Rb2PbCl4 (rubidium lead chloride) (Pbam) by r²SCAN+rVV10 shifted to the HSE06 gap → onset of direct absorption at 1 per μm 4.68 eV, calculated onset above band gap 0.49 eV, onset of direct absorption at 10 per μm 5.55 eV, direct absorption at 589 nm 0.00 per μm, efficiency of an ideal solar cell 0.5 μm thick by direct absorption 0.0 %
C7H14Cl2N6OS2 (P-1) by r²SCAN+rVV10 shifted to the HSE06 gap → onset of direct absorption at 1 per μm 4.06 eV, calculated onset above band gap 0.09 eV, onset of direct absorption at 10 per μm 4.22 eV, direct absorption at 589 nm 0.00 per μm, efficiency of an ideal solar cell 0.5 μm thick by direct absorption 0.0 %
MgV2Br6 (magnesium vanadium bromide) (C2/m) by r²SCAN+U+rVV10 shifted to the HSE06 gap → onset of direct absorption at 1 per μm 4.27 eV, calculated onset above band gap 0.16 eV, onset of direct absorption at 10 per μm 5.56 eV, direct absorption at 589 nm 0.00 per μm, efficiency of an ideal solar cell 0.5 μm thick by direct absorption 0.0 %
magnesium oxide (MgO) (P6_3mc) by r²SCAN shifted to the HSE06 gap → onset of direct absorption at 1 per μm 5.28 eV, calculated onset above band gap 0.04 eV, onset of direct absorption at 10 per μm 5.74 eV, direct absorption at 589 nm 0.00 per μm, efficiency of an ideal solar cell 0.5 μm thick by direct absorption 0.0 %
21R-SiC (R3m) by r²SCAN shifted to the HSE06 gap → onset of direct absorption at 1 per μm 4.38 eV, calculated onset above band gap 1.65 eV, onset of direct absorption at 10 per μm 5.72 eV, direct absorption at 589 nm 0.00 per μm, efficiency of an ideal solar cell 0.5 μm thick by direct absorption 0.0 %
Fr5RbF6 (C2/m) by r²SCAN shifted to the HSE06 gap → onset of direct absorption at 1 per μm 6.78 eV, calculated onset above band gap 0.45 eV, onset of direct absorption at 10 per μm 7.84 eV, direct absorption at 589 nm 0.00 per μm, efficiency of an ideal solar cell 0.5 μm thick by direct absorption 0.0 %
C19H16N2 (P-1) by r²SCAN+rVV10 shifted to the HSE06 gap → onset of direct absorption at 1 per μm 3.35 eV, calculated onset above band gap 0.27 eV, onset of direct absorption at 10 per μm 3.80 eV, direct absorption at 589 nm 0.00 per μm, efficiency of an ideal solar cell 0.5 μm thick by direct absorption 1.8 %
Na4MoO5 (sodium molybdenum oxide) (P-1) by r²SCAN shifted to the HSE06 gap → onset of direct absorption at 1 per μm 4.48 eV, calculated onset above band gap 0.09 eV, onset of direct absorption at 10 per μm 5.04 eV, direct absorption at 589 nm 0.00 per μm, efficiency of an ideal solar cell 0.5 μm thick by direct absorption 0.0 %
Ba4HfS6 (barium hafnium sulfide) (R-3c) by r²SCAN+rVV10 shifted to the HSE06 gap → onset of direct absorption at 1 per μm 3.10 eV, calculated onset above band gap 0.09 eV, onset of direct absorption at 10 per μm 3.29 eV, direct absorption at 589 nm 0.00 per μm, efficiency of an ideal solar cell 0.5 μm thick by direct absorption 3.3 %
C17H15N5O2 (P1) by r²SCAN+rVV10 shifted to the HSE06 gap → onset of direct absorption at 1 per μm 2.89 eV, calculated onset above band gap 0.06 eV, onset of direct absorption at 10 per μm 3.18 eV, direct absorption at 589 nm 0.00 per μm, efficiency of an ideal solar cell 0.5 μm thick by direct absorption 4.1 %
TmHIBr (R3m) by r²SCAN+rVV10 shifted to the HSE06 gap (remark: 4f levels left out) → onset of direct absorption at 1 per μm 4.37 eV, calculated onset above band gap 0.28 eV, onset of direct absorption at 10 per μm 4.47 eV, direct absorption at 589 nm 0.00 per μm, efficiency of an ideal solar cell 0.5 μm thick by direct absorption 0.0 %
TlSbF4 (P21/c) by r²SCAN shifted to the HSE06 gap → onset of direct absorption at 1 per μm 5.44 eV, calculated onset above band gap 0.25 eV, onset of direct absorption at 10 per μm 5.75 eV, direct absorption at 589 nm 0.00 per μm, efficiency of an ideal solar cell 0.5 μm thick by direct absorption 0.0 %
SrGe2B2O8 (Pnma) by r²SCAN shifted to the HSE06 gap → onset of direct absorption at 1 per μm 6.56 eV, calculated onset above band gap 0.63 eV, onset of direct absorption at 10 per μm 7.10 eV, direct absorption at 589 nm 0.00 per μm, efficiency of an ideal solar cell 0.5 μm thick by direct absorption 0.0 %
Pr2MoO6 (praseodymium molybdenum oxide) (I4_1/acd) by r²SCAN shifted to the HSE06 gap (remark: 4f levels left out) → onset of direct absorption at 1 per μm 4.02 eV, calculated onset above band gap 0.14 eV, onset of direct absorption at 10 per μm 4.85 eV, direct absorption at 589 nm 0.00 per μm, efficiency of an ideal solar cell 0.5 μm thick by direct absorption 0.0 %
C14H14Cl2Zr (C2/c) by r²SCAN+rVV10 shifted to the HSE06 gap → onset of direct absorption at 1 per μm 3.36 eV, calculated onset above band gap 0.08 eV, onset of direct absorption at 10 per μm 3.45 eV, direct absorption at 589 nm 0.00 per μm, efficiency of an ideal solar cell 0.5 μm thick by direct absorption 1.6 %
ErBiI6 (erbium bismuth iodide) (C2) by r²SCAN+rVV10 shifted to the HSE06 gap (remark: 4f levels left out) → onset of direct absorption at 1 per μm 3.68 eV, calculated onset above band gap 0.21 eV, onset of direct absorption at 10 per μm 3.74 eV, direct absorption at 589 nm 0.00 per μm, efficiency of an ideal solar cell 0.5 μm thick by direct absorption 0.6 %